[r2SCAN] trigonal Ba1 Bi2 O6 (P3̄1m, No. 162): E_f = -1.50 eV atom⁻¹